compound, system, theory, remark, result
interstitial H in amorphous In-Ge-O with an In/Ge atomic ratio of 5/1, 155-atom model no. 2, HSE06 (relaxed in HSE06), "a learned potential made the glass; the activation energy is too high, to judge by measurements on In-Ga-Zn oxides; corrected for the glass's own relaxation", "effective long-range hopping barrier with the deepest site as energy zero, charge +1 1.40 eV"
amorphous indium tin zinc oxide (In:Sn:Zn = 4:1:1 in atomic ratio) with interstitial hydrogen, mean across samples, DD-PBE0, "a learned potential made the glass; the activation energy is too high, to judge by measurements on In-Ga-Zn oxides", "effective long-range hopping barrier with the deepest site as energy zero, charge +1 1.35 eV"
interstitial H in amorphous In-Sn-O with an In/Sn atomic ratio of 9/1, 153-atom model no. 4, HSE06 (relaxed in HSE06), "a learned potential made the glass; the activation energy is too high, to judge by measurements on In-Ga-Zn oxides", "effective long-range hopping barrier with the deepest site as energy zero, charge +1 1.14 eV"
interstitial H in amorphous In-Al-Zn oxide (In:Al:Zn = 3:1:2), 154-atom sample no. 3, HSE06, "a learned potential made the glass; the activation energy is too high, to judge by measurements on In-Ga-Zn oxides", "effective long-range hopping barrier with the deepest site as energy zero, charge +1 1.55 eV"
interstitial H in amorphous In2O3 (in cells of 150 atoms), 150-atom sample no. 2, DD-PBE0, "a learned potential made the glass; the activation energy is too high, to judge by measurements on In-Ga-Zn oxides", "effective long-range hopping barrier with the deepest site as energy zero, charge +1 1.43 eV"
interstitial H in amorphous In-Sn-O with an In/Sn atomic ratio of 5/1, 155-atom model no. 1, HSE06, "a learned potential made the glass; the activation energy is too high, to judge by measurements on In-Ga-Zn oxides", "effective long-range hopping barrier with the deepest site as energy zero, charge +1 1.39 eV"
"V_O defect in amorphous In-Ga-Zn oxide, In/Ga/Zn = 2/1/1", 171-atom model no. 7, HISS, a learned potential made the glass; not checked against measurements; corrected for the glass's own relaxation, "effective long-range hopping barrier with the deepest site as energy zero, charge +2 1.60 eV"